{"compound": "CHCCHCHCCH + O → CHCCHCHCC + OH reaction with all species adsorbed on Mo(111)", "method": "harmonic transition-state theory on RPBE//rev-vdW-DF2", "log10 of the forward rate constant in s⁻¹ (200 °C, per site at unit coverages)": 1.9, "log10 of the forward rate constant in s⁻¹ (300 °C, per site at unit coverages)": 3.8, "log10 of the forward rate constant in s⁻¹ (400 °C, per site at unit coverages)": 5.2, "log10 of the backward rate constant in s⁻¹ (300 °C, per site at unit coverages)": 4.4}
{"compound": "ZnEt2 adsorbed on hydroxylated anatase TiO2(001), with 4.7 terminal OH per nm²", "system": "molecular adsorption, coverage 0.78 nm⁻²", "method": "r²SCAN+rVV10", "remark": "the real surface's reconstruction is left out", "deformation energy of the surface [eV]": 0.07, "deformation energy of the adsorbate [eV]": 0.07, "interaction energy of the deformed adsorbate and surface [eV]": -0.87, "nonlocal dispersion term of the adsorption energy [eV]": -0.34}
{"compound": "previously adsorbate-free noncrystalline HfO2 surface in which 2.5 oxygen atoms per nm² have been exchanged for sulfur", "system": "reaction O(surface) + 1/2 S2(g) → S(surface) + 1/2 O2(g), 1.20 nm² surface cell", "method": "rev-vdW-DF2//r²SCAN+rVV10", "remark": "not checked against measurements; a rebuilt layer, which a real surface needn't reach; one patch of a glass that a learned potential made", "mean reaction energy (from zero up to this coverage) [eV]": 1.57}
{"compound": "an O vacancy with added N near the interface of amorphous SiO2 on amorphous InGaZnO4", "system": "1.2 Å into the amorphous InGaZnO4 from interface 2", "method": "TASK", "remark": "one site in one model; a metastable level in HSE06; the glass itself may hold the carrier; includes a wider rearrangement of the stack; the same calculation in HSE06 missed its lab check", "transition level above valence band of amorphous InGaZnO4 (+2/+1) [eV]": 0.60}
{"compound": "reaction TaHCl4* + H* → TaCl4* + H2* on Al-terminated Al3Ta(110)", "method": "harmonic transition-state theory on r²SCAN+rVV10//rev-vdW-DF2", "remark": "the same calculation in rev-vdW-DF2 missed its lab check on barriers; the program warned about an electronic state", "log10 of the backward rate constant in s⁻¹ (300 °C, per site at unit coverages)": -1.4}
{"compound": "single carbon atom on an unsupported h-BN monolayer missing one boron atom", "system": "transition-state structure for through-plane transport", "method": "HSE06-D3(BJ) on r²SCAN+rVV10 geometries", "net spin moment [μB]": 1, "calculated gap between the filled and empty levels at Γ (in a periodic sheet of 71 atoms) [eV]": 1.99}
{"compound": "LuCu2", "space_group": "Imma", "system": "relaxed using the r2SCAN functional, a the shortest axis and c the longest", "method": "r²SCAN + Boltzmann transport with a constant mean free path", "remark": "this method missed its lab check; the bands' parts of the mean Hall coefficient nearly cancel, so unequal scattering could change even its sign", "apparent carrier density from the size of the mean Hall coefficient at 295 K [×10²² cm⁻³]": 13.0, "Hall mobility at 295 K per nm of mean free path [cm²/(V s)]": 0.411}
{"compound": "interstitially dissolved C at the (110) twin boundary in NiSi of MnP type", "system": "area per solute atom of 0.68 nm²", "method": "PBEsol", "remark": "not checked against measurements; the fracture surfaces are metastable", "Rice-Wang change in the work of separation per solute atom (negative if embrittling) (solute at its most stable site on either fracture surface) [eV]": -1.07}
{"compound": "wz-AlN with In on 16.7% of all cation sites, ordered into alternate cation layers along c", "system": "Al40In8N48 supercell, cell shape and volume relaxed to zero stress", "method": "r²SCAN+rVV10", "remark": "this method missed its lab check", "optical permittivity perpendicular to c": 4.58, "optical permittivity along c": 4.80}
{"compound": "lone W adatom on an In-doped W(110) surface (1/4 of top-layer sites substituted)", "method": "transition-state theory on PBEsol with r²SCAN+rVV10's prefactor", "remark": "not checked against measurements; the adatom is metastable, as it's lower once it enters or rearranges the surface; the added element's arrangement is assumed; the prefactor is assumed, and may be tenfold off", "rate per path of exchange with a surface atom (25 °C) [s⁻¹]": 1.9e-31, "rate per path of exchange with a surface atom (100 °C) [s⁻¹]": 1e-22, "rate per path of exchange with a surface atom (250 °C) [s⁻¹]": 9.6e-13, "rate per path of exchange with a surface atom (400 °C) [s⁻¹]": 3.2e-07}
{"compound": "aqueous [Ag(HSO4)(H2O)3]", "system": "roughly tetrahedral, singlet, ligand bound by 1 sulfuryl O, protonated at sulfuryl O; ligand, in any protonation state: sulfate", "method": "ωB97M-V/SMD//B3LYP-D4 with no outer waters", "HOMO energy [eV]": -10.002, "LUMO energy (may be a diffuse state) [eV]": 0.269, "continuum solvation energy [kJ/mol]": -222.4, "dipole moment [D]": 21.61}
{"compound": "isolated system of one neutral antimony atom and one neutral platinum atom", "system": "classical trajectories on the repulsive branch of the lowest potential curve found, at the stated c.m. energy", "method": "scalar-relativistic LDA", "remark": "not checked against measurements", "momentum-transfer cross section (at 100 eV) [Å²]": 5.61, "momentum-transfer cross section (at 300 eV) [Å²]": 3.76, "momentum-transfer cross section (at 1000 eV) [Å²]": 2.18, "momentum-transfer cross section (at 3000 eV) [Å²]": 1.23}
{"compound": "bcc Mo(110) / D022 Al3V(112) junction", "system": "stacking from bottom to top, 11:3 coincidence cell, strain ≤ 0.7%, close-packed rows rotated by 18° from one crystal to the next", "method": "PBEsol + Landauer transport", "remark": "the same calculation in r2SCAN missed its lab check on sharp joins of pure metals; an idealized interface; sensitive to the cell, as the crystal has few channels; its magnetic state is unsure", "specific resistance of one spin channel alone (spin up) [fΩ m²]": 18.0, "specific resistance of one spin channel alone (spin down) [fΩ m²]": 18.1}
{"compound": "SiO2 (amorphous, Si-CH3 coverage 4.1 nm⁻²)", "system": "F atom (bonded to C of the surface) of reacted ClF3 (split into ClF (with no bond to the surface), CH3F (with CH3 from the slab, with no bond to the surface) and F (on Si)), θ = 0.69 nm⁻²", "method": "r²SCAN ΔSCF on r²SCAN+rVV10 geometries", "remark": "its lab check passed, but had no case like this; one small patch, and a learned potential made the glass; other products may be lower", "core-level F 1s binding energy (from the vacuum level of the adsorbate-free surface, calibrated to one measured line) [eV]": 691.19}
{"compound": "gas-phase reaction Ti(C5Me5)H(OMe)2 → Ti(C5Me5)(OMe) + MeOH", "method": "transition-state theory on ωB97M-V//PBE0-D3(BJ)", "remark": "not checked against measurements; the saddle lies below the separated products; the program warned about an electronic state; the products need a change of spin", "log10 of the high-pressure rate constant in s⁻¹ (200 °C)": -11.5, "log10 of the high-pressure rate constant in s⁻¹ (300 °C)": -7.1, "log10 of the high-pressure rate constant in s⁻¹ (400 °C)": -4.0}
{"compound": "acidic hydrolysis of the SiC or SiCO cluster model Si(OH)3-CH2CH2SiH3 at its Si–C bond by H3O⁺ in the aqueous phase", "system": "microsolvated by 3 additional H2O, c(etchant) = 1 mol/L, dissociative path", "method": "PBE0-D3(BJ)/SMD//B3LYP-D4", "remark": "this method missed its lab check; the change with temperature is unreliable; probably too high, as the hydronium must stay beside the bond", "log10 of the Eyring rate per bond in s⁻¹ (80 °C, 1 mol/L of etchant)": -15.4, "log10 of the Eyring rate per bond in s⁻¹ (160 °C, 1 mol/L of etchant)": -11.8}